Q: What does optB88-vdW give for CaNb2Ir2 (I4/mmm)?
A: The formation energy per atom is -0.5 eV per atom.

Q: What does DFT-LDA give for Zr7TiC2N2 (Imm2, #44) (remark: doubtful: it includes the strain energy of another functional's geometry)?
A: The formation energy per atom is -1.1 eV per atom.

Q: What does r2SCAN meta-GGA give for PtNiCu2 (I4/mmm, #139)?
A: The formation energy per atom is -0.1 eV per atom.

Task: estimate the GGA-PBEsol result for InAl2PAs2 (I-4m2, #119).
Answer: formation energy per atom -0.4 eV per atom